MoO2Y2 [I4/mmm] | r²SCAN (remark: not the ground state; doubtful) | spin polarisation near the Fermi level: -36.53 %
TiCoGe [P-62m], +2.4% biaxial strain in the (0001) plane | WC | spin polarisation near the Fermi level: 11.59 % | highest spin magnetic moment among all atomic sites: 0.416 μ_B
Eu2SeTe [Pmmn] | PBEsol | spin polarisation near the Fermi level: 95.29 % | shear modulus (VRH average): 30.49 GPa | Young's modulus E in the Hill approximation: 74.41 GPa | highest spin magnetic moment among all atomic sites: 6.815 μ_B | ν_H: 0.220 | longitudinal sound velocity v_l (polycrystalline): 3.444 km/s
Cu2WBr6 [R-3] | rVV10 | spin polarisation near the Fermi level: 100 % | shear modulus (VRH average): 8.98 GPa | Young's modulus E in the Hill approximation: 23.91 GPa | elastic tensor component C11: 47.55 GPa | elastic tensor component C12: 24.81 GPa | elastic tensor component C13: 10.40 GPa
TiMo2CN2 [P3m1] | r2SCAN+rVV10 | spin polarisation near the Fermi level: -52.12 % | highest spin magnetic moment among all atomic sites: 0.271 μ_B
K2HfRuO6 [Fm-3m] | r²SCAN | spin polarisation near the Fermi level: 91.61 % | highest spin magnetic moment among all atomic sites: 1.169 μ_B
IrO4W [I4_1md] | r²SCAN | spin polarisation near the Fermi level: 83.26 % | ω_max(Γ) of the simulation cell: 761.1 cm^-1
Au2Mo3V3 [R32] | PBEsol | spin polarisation near the Fermi level: 0.06 % | shear modulus (VRH average): 80.51 GPa | Young's modulus E in the Hill approximation: 216.7 GPa | elastic tensor component C11: 335.6 GPa | elastic tensor component C12: 182.6 GPa | elastic tensor component C13: 191.2 GPa
TiFeCoSi [F-43m], +1.5% biaxial strain in the (001) plane, other dimensions held | LDA (remark: doubtful: the smearing may have much effect on the result) | spin polarisation near the Fermi level: 67.14 % | highest spin magnetic moment among all atomic sites: 0.549 μ_B
Er3InO [Pm-3m] | PBEsol | spin polarisation near the Fermi level: -93.20 % | highest spin magnetic moment among all atomic sites: 2.417 μ_B
AuBi3Fe [P2_1/m] | HISS | spin polarisation near the Fermi level: 5.93 % | highest spin magnetic moment among all atomic sites: 2.986 μ_B
Au2CrO2 [P-3m1], same cell size and shape as Ag2CrO2 | PBEsol | spin polarisation near the Fermi level: 86.78 % | highest spin magnetic moment among all atomic sites: 2.296 μ_B